Calculated properties

According to DFT-HSE06, V_O + 2F near the interface of a-Al2O3 on bixbyite In2O3(001) (1.9 Å into the amorphous Al2O3 from interface 1) (remark: one site in one model) has a total spin magnetic moment (q = 0) of 0.00 μB.
According to HSE06 (partly with r2SCAN force constants) + T-matrix and Boltzmann transport, a vacancy on In's site in wurtzite InN (P63mc) (charge -3, no free-carrier scattering, averaged over directions) (remark: the same calculation in r2SCAN missed its lab check on dopants that give free carriers; the defect's scattering is probably a little low; a lower structure may have been missed; this charge state may not be the stable one) has a defect concentration giving ΔκL/κL,0 = −10% at 300 K of 2e+18 cm⁻³ and a defect concentration giving ΔκL/κL,0 = −50% at 300 K of 2.7e+19 cm⁻³.
At the DFT-HSE06 level, Si at an interstitial site in B-tantalum pentoxide (remark: this charge state isn't settled) shows a nearest-neighbour Si–O distance, charge state +4 of 1.75 Å and a nearest-neighbour Si–O distance, charge state +3 of 1.74 Å.
At the LDA + Landauer transport level, Mn at the Σ5 (310)[001] symmetric tilt grain boundary in bcc Mo (substituting for Mo, 6.37 solute atoms per nm²) (remark: the same calculation in r2SCAN missed its lab check on pure metals' clean boundaries; the functionals differ widely on the added resistance; what a magnetic solute adds depends strongly on the functional; the functionals differ on the solute's moment; may not be converged) shows a spin-resolved specific resistance (spin up) of 1.59 fΩ m² and an AR_↓ of 1.23 fΩ m².
According to ωB97M-V//ωB97X-D3(BJ), the electron-induced heterolytic cleavage Ga(GeH3)Cl2 → Ga(GeH3)Cl⁺ + Cl⁻ with isomerization of the cation in the gas phase (remark: not checked against measurements) has a 0 K thermochemical threshold energy of 6.86 eV.
At the r2SCAN+rVV10 level, (ethylcyclopentadienyl)(pyrrolyl)ruthenium adsorbed on TiN(111) capped by 1 ML O in the next-layer N positions, with one in three O bearing H (0.93 nm² cell) shows a shortest distance from the molecule's N to the surface's H of 1.54 Å and a Q_Bader(adsorbate) of 0.09 e.
At the DFT-HSE06 level, w-GaN:Lu with Lu at 8.33% of cation sites (stress-free, one quasi-random Ga44Lu4N48 cell) (remark: not checked against measurements) shows a lattice parameter a of 3.231 Å and a cell parameter c of 5.210 Å.
At the transition-state theory on HSE06-D3(BJ)//r2SCAN+rVV10 level, the reaction SiH3CH3(g) → SiH2CH3* + H* (dissociative adsorption) at the two atoms of one dimer (bare Si and bare Si) on clean Si(001)-(2×1) with a single subsurface P dopant atom just under the site (2.36 nm² cell) (remark: r2SCAN+rVV10 missed its lab check on barriers; its electronic state is in doubt) shows a lg(k/s⁻¹), adsorbed state → TS, at 800 °C of 10.9 and a lg(k/s⁻¹), adsorbed state → TS, at 1000 °C of 11.1.
At the HSE06 on r2SCAN+rVV10 geometries level, tetragonal (P42/nmc) ZrO2:Ca with Ca at a cation-site fraction of 6.25% and compensating V_O at an O-site fraction of 3.12% (clamped to the polar phase's (111) plane at +2% biaxial strain, in its own lowest orientation, one quasi-random Zr30Ca2O62 cell) (remark: not checked against measurements; the tetragonal cell is distorted, and is tetragonal only on average) shows a computed energy band gap (counting any defect levels) of 5.5 eV.
At the RPBE//r2SCAN+rVV10 level, the reaction 1/2 Br2(g) → Br(surface) on initially clean Si(100)-p(2×2) with buckled dimers after adsorption of 13.5 Br atoms per nm² (1.18 nm² cell) (remark: r2SCAN+rVV10 missed its lab check on metals; a rebuilt layer, which a real surface needn't reach) shows a mean energy of reaction for building up this coverage from zero of -1.21 eV and a ΔEr averaged over the coverage interval starting at 10.2 nm⁻² and ending at this coverage of -0.76 eV.
At the a collision-limit estimate on ωB97M-V//PBE0-D3(BJ) level, the gas-phase reaction HfCp(OMe)3 → HfCp(OMe)2 + OMe (remark: not checked against measurements) shows a maximum possible log10 k∞ at 200 °C, k∞ in s⁻¹ of -32.0, a maximum possible log10 k∞ at 300 °C, k∞ in s⁻¹ of -23.0 and a maximum possible log10 k∞ at 400 °C, k∞ in s⁻¹ of -16.7.
According to BEEF-vdW on rescaled rev-vdW-DF2 geometries, a single titanium solute atom on a substitutional site 3.9 Å below the (100) surface of palladium (remark: the same calculation in rev-vdW-DF2 missed its lab check on pure metals) has a substitutional energy of Ti at the Pd site (μ_Ti and μ_Pd from the pure solids) of -3.16 eV.
According to DFT-r2SCAN, vacancy-trapped nitrogen in Ir (iridium) (#225) (N next to 3 Ir) (remark: not checked against measurements) has an interstitial N–vacancy binding energy without zero-point correction (positive = attractive) of 0.81 eV and an interstitial N–vacancy binding energy including zero-point energy (positive = attractive) of 0.85 eV.
According to optB88-vdW//rev-vdW-DF2, the surface reaction SiH4* → SiH3* + H* on the silicon-terminated (111) face of C54-phase TiSi2 at an initial N(CH3)2 coverage of 3.7 per nm² (1.36 nm² cell) (remark: the same calculation in rev-vdW-DF2 missed its lab check on clean surfaces' barriers; an adsorbed state may be short-lived; it may split as it lands; the barrier may be far too high, as the top wasn't joined to the reactant; no saddle, as the path falls straight to the products) has a maximum energy along the proposed reaction path, relative to the adsorbed reactant of 0.62 eV.
At the r2SCAN+rVV10 level, a CoAl(110)/Pca2_1-Hf0.5Zr0.5O2(001)/CoAl(110) heterostructure under short-circuit boundary conditions (8 cation planes thick, ordered alloy, CsCl-type CoAl strained to fit the film, abrupt single-domain model, polarization counted from cubic fluorite, polarized from bottom to top, with one O moved from the film's outermost layer into the electrode at the bottom interface, one per 79 Å², neutral cell) (remark: not checked against measurements; the electrode is strained by up to 6.9%; an unfinished lab check has two electrodes in the wrong order) shows an energy to remove that O from the film and insert it into the electrode of 3.34 eV.
According to r2SCAN-D4//ωB97X-D3(BJ), gaseous Se(SiMe3)Cl (name: chloro(trimethylsilyl)selenium) (remark: not checked against measurements) has a vertical IP of 8.43 eV, an adiabatic ionization potential of 8.21 eV, an EA_vert of 0.48 eV, an adiabatic electron affinity of 1.91 eV and an anion VDE of 3.21 eV.